Simulation summary

An O atom (bonded to 2 In and 1 Ga at 1.80 to 2.11 Å) in amorphous InGaO_x (In/Ga = 2/1) (defect-free, quenched sample 6) was studied in LAK on r²SCAN geometries (remark: such values missed their lab check; a learned potential made the glass), where its ¹⁷O quadrupole coupling C_Q (eQV_zz/h) equals 5.15 MHz.
Within r²SCAN ΔSCF on r²SCAN+rVV10 geometries, a Si atom (in C8H23OSb2Si2; bonded to 3 C and Sb; one of 2 alike) of the adsorbed product of the step O-Sb(OEt)2* + Sb(SiMe3)3 → O-Sb(OEt)(Sb(SiMe3)2)* + SiMe3(OEt) (earlier: Sb(OEt)3 binds at O-H and loses OEt as EtOH) on α-cristobalite SiO2(101) surface with 4.9 single silanol groups per nm² (coverage 0.61 per nm²) (remark: its lab check passed, but had no case like this; the product may have lower forms) is found to have an initial-state contribution to the Si 2p3/2 core-level shift relative to the substrate peak of -1.80 eV.
Within r²SCAN, a Ga atom (bonded to 4 O; 3.94 Å from the defect) (the lower in coupling of 2 such) at an O vacancy (charge +2; the missing O was bonded to 3 Ga; nearest metals Ga at 2.1 Å, Ga at 2.6 Å, Ga at 2.7 Å, Ga at 2.9 Å and Ga at 3.8 Å) in amorphous GaZnO_x (Ga/Zn = 5/1) (remark: such values missed their lab check; a learned potential made the glass; includes a lasting rearrangement of the glass) is found to have a gallium-71 quadrupolar coupling C_Q of 15.0 MHz and an electric field gradient asymmetry parameter of 0.65.
interstitial hydrogen close to the interface of o-HfO2(100) with amorphous SiO2 (1.5 Å into the amorphous SiO2 from interface 2, bonded to 1 O at charge +1, bonded to 1 Hf + 1 Si at charge -1) was studied in HSE06 (remark: one site in one model; the H stays a proton, with its electrons on the stack's own atoms; this method missed its lab check), where its isotropic Si-29 hyperfine coupling constant of the atom with the largest spin density, charge state 0 equals -1090.7 MHz.
the reaction 5 TiCpCl3(g) + 31/2 Si2H6(g) → Ti5Si3(s) + 5 cyclo[CH(SiH3)CHCHCHCH](g) + 15/2 SiCl2(g) + 8 H2(g) + 31/2 SiH4(g) was studied in r²SCAN+rVV10//rev-vdW-DF2 (remark: this method missed its lab check, putting depositions too far uphill), where its ZPE-uncorrected reaction energy (electronic energies only) equals 17.51 eV, its ΔG at 200 °C with each gas at 1 bar equals 7.69 eV, its ΔG at 300 °C with each gas at 1 bar equals 5.87 eV and its ΔG at 400 °C with each gas at 1 bar equals 4.09 eV.
The I_P defect in ZB InP (charge +2) was studied in r²SCAN + T-matrix (remark: not checked against measurements; the defect's scattering is probably a little low; a charged defect's resonance can depend on the cell's size), where its lowest frequency of resonant phonon scattering, identified from phase shifts, sharp or broad equals 3.1 THz.
Within rev-vdW-DF2, adsorbed Al(C2H5)F on Al-terminated NiAl(100) is found to have a sum of net atomic Bader charges over the adsorbate of -0.48 e, a work function change upon adsorption at one adsorbate per 1.0 nm² of 0.10 eV and a highest harmonic wavenumber of the adsorbate of 2981 cm^-1.
Within rev-vdW-DF2, the reaction CH3OH* → CH2OH* + H* on Ru(0001) precovered with 2.9 PF3 per nm² (1.02 nm² cell) (remark: not checked against measurements) is found to have a reaction energy with each species adsorbed separately of -0.14 eV.
B substituting for Si at the coincidence interface of Pnma NiSi(010) with two sheets of graphene (substituting on the most open Si site, one solute atom per 1.13 nm², matched at 4:21 surface cells, rotated by 12.6°, graphene strained by 2.4% and 1%) was studied in r²SCAN+rVV10 (remark: not checked against measurements; an idealized interface, with no sites tried inside the graphene), where its bulk-to-segregation-site energy difference for the solute, substitutional in bulk NiSi as reference (negative = exothermic segregation) equals -0.53 eV.
Ga on Si's site next to O on C's site in 4H-SiC (space group P63mc) (4H polytype, charge 0, spin 1/2, on the hexagonal site of Si and the quasi-cubic site of C, about C1 symmetry, nucleus: O with 2 Si at 1.76 Å and 1 Ga at 2.15 Å, part of the defect, 2.45 Å from the atom with the most spin) was studied in HSE06, where its ¹⁷O A_iso equals -243 MHz, its axial component of the ¹⁷O hyperfine tensor, (A∥ − A_iso)/2 equals -7.45 MHz, its Voronoi spin population of the atom equals 0.099 electrons, its spin-up minus spin-down s occupation in the atom's PAW sphere equals 0.025 electrons and its integrated p spin density inside the atomic PAW sphere equals 0.034 electrons.
Within HSE06 on r²SCAN geometries, the recoil ejection of HfF from the surface of fluorinated monoclinic HfO2(-111), with 18.3 F per nm² (kick along the outward normal to the group HfF as a whole, which has 4 Hf-O and 4 Hf-F bonds to the surface and whose Hf lies 2.02 Å below the highest atom, 1.31 nm² cell at 0 K) (remark: not checked against measurements) is found to have an unrelaxed binding energy of HfF (cost of removal as a neutral unit, all atoms fixed) of 20.72 eV.
Within r²SCAN on r²SCAN+rVV10 geometries, an F atom (in F2HOTi; bonded to Ti; accepting an H bond from O; one of 2 alike) of the adsorbed product of the step O-TiF3* + H2O → O-TiF2(OH)* + HF (earlier: TiF4 binds at O-H and loses F as HF) on surface-hydroxylated anatase TiO2(001) (4.7 OH_t/nm²) (coverage 0.78 per nm²) (remark: the real surface's full reconstruction is left out; the product may have lower forms) is found to have a Bader effective charge of fluorine in the ground state of -0.68 e, a Bader charge of F with the core hole (hole charge included) of 0.03 e, an increase in the adsorbate's Bader electron population with the core hole (an overestimate of the charge transfer) of 0.30 and a max–min spread in initial-state F 1s chemical shifts among like atoms of 0.28 eV.
An O atom (bonded to 1 In and 2 Ga; 3.60 Å from the defect) at an O vacancy (charge 0; the missing O was bonded to 2 In and 2 Ga; nearest metals In at 1.8 Å, Ga at 2.1 Å, Ga at 2.1 Å, In at 2.6 Å and Ga at 3.3 Å) in amorphous InGaO_x (In/Ga = 1/2) was studied in r²SCAN (remark: such values missed their lab check; a learned potential made the glass), where its ¹⁷O quadrupole coupling C_Q (eQV_zz/h) equals 5.04 MHz and its electric field gradient asymmetry parameter equals 0.50.
The Pd_Ga defect in cubic GaAs (net spin 3 μB at charge 0 and 2 μB at charge -1) was studied in HISS (remark: the spin is unsure), where its configuration-coordinate difference ΔQ between the q = 0 and q = -1 equilibrium geometries equals 3.01 amu^½ Å and its max. atomic displacement, 0/-1 equals 0.12 Å.
Within LDA, a bilayer of GaSe-type GaInS2 (S-In-Ga-S from the bottom) on SnSe2 in AbC BccB stacking (sites lettered from the bottom, anions in capitals, strained to a common lattice) (remark: not checked against measurements) is found to have a VBM relative to the vacuum level above of -5.645 eV and an energy of the conduction band bottom with the top-side vacuum level set to zero of -5.077 eV.
gaseous Zn(SiH3)2 (name: bis(silyl)zinc) was studied in binary-encounter-Bethe (BEB) theory on G0W0 levels//ωB97X-D3(BJ) (remark: not checked against measurements), where its total electron impact ionisation cross-section at 70 eV equals 12.8 Å², its total electron impact ionisation cross-section at 100 eV equals 12.0 Å², its total electron impact ionisation cross-section at 200 eV equals 9.27 Å², its total electron impact ionisation cross-section at 500 eV equals 5.56 Å² and its total electron impact ionisation cross-section at 1000 eV equals 3.45 Å².
Within RPBE on r²SCAN geometries, interstitial V in NiSi2 (space group Fm-3m) (remark: not checked against measurements) is found to have a dissolution energy of V, referenced to bulk V of -0.50 eV.
F on O's site next to N on O's site in cubic Sc2O3 (space group Ia-3) (in its lowest form at each charge) was studied in DD-r²SCAN (remark: the supercell may bias an open shell's anisotropy; not checked against measurements), where its minimum dE_f/dε over defect orientations for biaxial tensile strain in the (001) plane, q = -1, EF at the VBM equals -99 meV/%, its maximum dE_f/dε over defect orientations for biaxial tensile strain in the (001) plane, q = -1, EF at the VBM equals -75 meV/%, its strain derivative of the defect formation energy for uniaxial stress along [110] (tensile strain positive), charge state -1, EF at the VBM, minimum over defect orientations equals -49 meV/% and its formation energy change per unit tensile strain under [110] uniaxial stress, highest value over orientations, q = -1, EF at the valence band maximum equals -9 meV/%.
Within r²SCAN, a free-standing 1.82 nm thick (110) film of TiSi2 (space group Cmcm) (32 atomic layers, both faces Si-terminated and cut 0.40 Å above the next Si layer) is found to have a relaxed interlayer distance between layers 1 and 2 from the top of 0.299 Å, a relaxed interlayer distance between layers 2 and 3 from the top of 0.779 Å and a relaxed interlayer distance between layers 3 and 4 from the top of 0.491 Å.
One impact of a neutral 75 eV Ar atom on clean (110)-oriented tungsten surface (incident along the normal, on a line that passes 0.87 Å from W at the top and 0.84 Å from W 2.1 Å below the top, slab at 0 K) was studied in r²SCAN molecular dynamics (remark: one trajectory, not a mean), where its kinetic energy of the reflected argon atom equals 25.17 eV, its ratio of outgoing to incoming kinetic energy for scattered argon equals 33.6 %, its angle of emergence of the backscattered Ar from the normal equals 26 degrees and its lab-frame scattering angle of reflected Ar w.r.t. its incident direction equals 154 degrees.
Within r²SCAN, the 11 non-hydroxyl O atoms (those within 4 Å of the defect) at interstitial H (charge -1; as a hydroxyl; nearest metals In at 2.3 Å, In at 2.7 Å, In at 2.7 Å, In at 2.8 Å and In at 3.1 Å) in amorphous In2O3 (remark: not checked against measurements; a learned potential made the glass; it may ionize in a larger cell; metals trap two of the electrons, and in HSE06 such forms are almost never as stable as charge +1; includes a lasting rearrangement of the glass; without the cell's charged background, about 0.2 eV higher per unit of positive charge) is found to have a mean initial-state O 1s core-level shift (CLS) in binding energy vs. the same atoms without the defect of -0.13 eV.
one Mg adatom on defective free-standing monolayer 1T-PtSe2 (one Pt vacancy) was studied in HSE06+rVV10 on r²SCAN+rVV10 geometries (remark: not checked against measurements; may not be converged; a trap on the path costs more to leave; from below, a trap on the path costs more to leave; leaving the opening costs more; this method shows no barrier at that structure), where its ΔE‡ for downward passage through the sheet, relative to the landing site on the upper face equals -0.18 eV.
a single Pt adatom on Ta(110) under 1.5% of biaxial tension was studied in r²SCAN+rVV10, where its nearest-neighbour distance to Ta at the preferred adsorption site equals 2.53 Å, its Δz from the clean surface's topmost atom, at the most stable binding site equals 1.81 Å, its q_Bader at the most stable adsorption site equals -1.08 e and its absolute Hirshfeld spin moment of the adatom at its most stable site equals 0.00 μB.
Within HSE06 on r²SCAN geometries, wurtzite CdSe (P63mc) with Br on 2.78% of the Se sites (4.9×10²⁰ cm⁻³) (periodic array of neutral dopants, at the undoped r2SCAN+rVV10 lattice, no spin-orbit coupling) (remark: not checked against measurements) is found to have an EF − EC (undoped host with the same number of electrons in jellium) of 1.124 eV.